Crystal; Case; Method; Remark; Initial-state In 1s binding-energy shift (relative to its element's mean in the defect-free film) [eV]; Initial-state In 1s binding-energy shift (relative to the same atom without the defect) [eV]
low-density amorphous InGaZnO4 (5.24 g/cm³); "In atom (bonded to 4 O; to 5 O without the defect; 2.45 Å from the defect) at an O vacancy (charge 0; the missing O was bonded to 2 In and 1 Ga; nearest metals In at 2.4 Å, In at 2.5 Å, Ga at 3.1 Å, Ga at 3.4 Å and In at 3.5 Å)"; r2SCAN; "not checked against measurements; a learned potential made the glass; with the core hole its sign may differ"; 0.58; 0.68